Simulation summary

[GAM] NaAg3ZrSeS3 (space group R3m): mean electronic relative permittivity = 4.543, long-wavelength refractive index (mean over directions) = 2.131
[DFT (PBEsol)] calcite-type FeBO3, point defect Co_Fe, 1 out of 8 (remark: doubtful): calculated widest gap near the Fermi level = 0.336 eV
[DFT (PBEsol)] (110) Pd2 Pt4 V1 surface (space group C2/m), slab thickness = 7.0 Å: density of states within about 0.2 eV of the Fermi level = 0.708 states/eV per atom
[r2SCAN+SOC] Cr1 Mo3 (space group P4/mmm), point defect W_Mo (14-fold site), 1 out of 24: substitution energy = 0.00 eV